Calculated properties

SrAl2H2 (P-3m1, trigonal), r2SCAN structure; HSE06 + Boltzmann transport with a constant relaxation time (remark: the same calculation in r2SCAN missed its lab check on Hall coefficients for a constant mean free path; its Fermi surface is small, so slight doping could change this greatly; the mean Hall coefficient's sign depends on the scattering that is assumed); ordinary weak-field Hall coefficient at 295 K (negative if electron-like) (field along a): -73.4 ×10⁻¹⁰ m³/C; ordinary weak-field Hall coefficient at 295 K (negative if electron-like) (field along c): 317 ×10⁻¹⁰ m³/C; ordinary weak-field Hall coefficient at 295 K (negative if electron-like) (averaged over directions): 56.8 ×10⁻¹⁰ m³/C
cleavage of the Si–O bond in Si(CH3)(OH)2-OSiH3, a molecular model of low-k organosilicate glass, by aqueous H3PO4 + H3O⁺, 3 further explicit waters, etchant at 1 mol/L, its parts already together, associative path; B3LYP-D4/C-PCM (remark: this method missed its lab check); Gibbs energy rise at 25 °C (between the two points that set ωB97M-V's barrier): 73.0 kJ/mol
SiBr4* on Si-terminated NbSi2(10-12); optB88-vdW//rev-vdW-DF2 (remark: the same calculation in rev-vdW-DF2 missed its lab check on binding energies); harmonic free energy of adsorption at 10 Pa (200 °C): 0.65 eV; harmonic free energy of adsorption at 10 Pa (300 °C): 0.90 eV; harmonic free energy of adsorption at 10 Pa (400 °C): 1.15 eV
suspended 5-cation-layer-thick TiO2 membrane cut parallel to the (001) plane of anatase (I41/amd), bare; one-shot HSE06 on r2SCAN+rVV10 orbitals and geometries (remark: not checked against measurements; the k-mesh can miss a band edge); ionisation energy (mean of both faces): 7.47 eV
electron-induced heterolytic cleavage AlCl3(PH3) → AlCl2(PH3)⁺ + Cl⁻ in the gas phase; r2SCAN-D4//ωB97X-D3(BJ) (remark: not checked against measurements); thermochemical threshold energy at 0 K: 7.91 eV
amorphous ternary oxide containing indium and gallium in a mole ratio of 3 to 1, O atom (bonded to 2 In and 1 Ga; to 3 In and 1 Ga without the defect; 2.38 Å from the defect) at interstitial H (charge -1; as a hydroxyl; nearest metals Ga at 2.4 Å, Ga at 2.5 Å, In at 2.7 Å, Ga at 2.8 Å and In at 3.0 Å); r2SCAN (remark: such values missed their lab check; a learned potential made the glass; it may ionize in a larger cell; metals trap two of the electrons, and in HSE06 such forms are almost never as stable as charge +1; includes a lasting rearrangement of the glass; the sign means little, as η is near 1); quadrupole coupling C_Q of ¹⁷O: 2.86 MHz; field-gradient asymmetry η: 0.97
F on O's site in amorphous In-Zn oxide (In:Zn = 1:2), at an O site originally bonded to Zn at 1.88 Å, Zn at 1.92 Å, Zn at 1.94 Å, Zn at 2.12 Å, Fermi level at the conduction band minimum, against ½F2 and ½O2; DD-PBE0 (remark: a learned potential made the glass; not checked against measurements; one site in one model); formation energy (charge +1): -1.07 eV; formation energy (charge -1): 0.87 eV
gas-phase reaction PtF6 → PtF5 + F; r2SCAN+rVV10//PBE0-D3(BJ) (remark: not checked against measurements; spin-orbit coupling is treated only roughly); reaction enthalpy at 298 K: 275.6 kJ/mol
gas-phase dissociative ionization e⁻ + EtNH2 → CH3CHNH2⁺ + H + 2 e⁻, parent molecule: ethylamine; PBE0-D3(BJ)//ωB97X-D3(BJ); thermochemical threshold energy at 0 K: 9.43 eV
RhAl (Pm-3m, cubic), 1/2[1-11](110) slip; LDA on r2SCAN geometries (remark: not checked against measurements; the energy rises all the way to the end); unstable stacking fault energy (relaxed only along the normal): 1322 mJ/m²
Al adatom on Cu(100); r2SCAN+rVV10; energy change on exchange with a surface atom: -0.136 eV
Hf on Zn's site with added H near the interface of amorphous Al2O3 on amorphous InGaZn4O7, 2.3 Å into the amorphous InGaZn4O7 from interface 1; TASK (remark: one site in one model; shallow levels aren't counted); stable charge with the Fermi level at the VBM of amorphous InGaZn4O7: 3 e; stable charge with the Fermi level at the CBM of amorphous InGaZn4O7: 1 e
Ce-substituted Pca2₁ ZrO2, 6.25% of cation sites, (001) film at -2% biaxial strain, one quasi-random Zr30Ce2O64 cell, uniform polarization reversal with oxygen crossing the cation planes, through Pbcm; r2SCAN+rVV10 (remark: not checked against measurements); switching barrier: 112.3 meV per formula unit; energy of the reversed state relative to the start, with the dopants left in place: -0.1 meV per formula unit; spontaneous polarization (half the charge switched along c): 66.8 μC/cm²
V_N near the SiO2/Si3N4 interface, 4.6 Å into the amorphous Si3N4 from interface 1, at a site bonded to 3 Si; HSE06 (remark: one site in one model); net spin moment (charge state -2): 1 μB; shortest distance across the vacancy, Si-Si (charge state -2): 2.31 Å; largest Hirshfeld spin of one atom, on Si (charge state -2): 0.55 μB
a-Si3N4 with an areal density of 4.3 per nm² for NH2 and 4.3 per nm² for NH, MoCl5 adsorbed, 1.16 nm² cell, gas at 10 Pa; transition-state theory on r2SCAN+rVV10 (remark: not checked against measurements; includes a surface proton's move; one patch of a glass that a learned potential made; the slab has a lower form); log10 of the equilibrium fractional coverage by the intact molecule, ignoring reactions (250 °C): 0.0
electron-impact fragmentation of GeH(OH)3 gas into the positive ion GeH(OH)2⁺ and the negative ion OH⁻; B2GP-PLYP-D3(BJ)//ωB97X-D3(BJ) (remark: not checked against measurements); thermochemical threshold energy at 0 K: 10.19 eV